Simulation summary

Crystal	System	Method	Remark	Result
B3 AlAs	O_As, charge +1, O relaxed off the site, no free-carrier scattering, 1e20 defects/cm³	HSE06 (partly with r2SCAN force constants) + T-matrix and Boltzmann transport	the same calculation in r2SCAN missed its lab check on dopants that give free carriers	lattice thermal conductivity κL at 300 K in the mass-only approximation for defect scattering 60.0 W m-1 K-1
Y- and Ta-codoped o-Hf0.5Zr0.5O2 (Pca2₁), Y at 6.25% and Ta at 6.25% of the cation sublattice	(001) film at +2% biaxial strain, one quasi-random Hf14Zr14Y2Ta2O64 cell	r²SCAN	not checked against measurements	unit-cell edge length a 5.378 Å; b 5.162 Å; c 5.036 Å
CH2NH on Ru(10-11)	-	r2SCAN+rVV10//rev-vdW-DF2	the same calculation in rev-vdW-DF2 missed its lab check on binding energies	harmonic-oscillator adsorption free energy at 10 Pa, 200 °C -1.40 eV; harmonic-oscillator adsorption free energy at 10 Pa, 300 °C -1.12 eV; harmonic-oscillator adsorption free energy at 10 Pa, 400 °C -0.85 eV
CHNH* -> CNH* + H* on RhSi(011) with the MnP structure, Si-terminated, in the b < a < c setting	-	rev-vdW-DF2	this method missed its lab check	energy barrier for the surface reaction from the adsorbed initial state 1.21 eV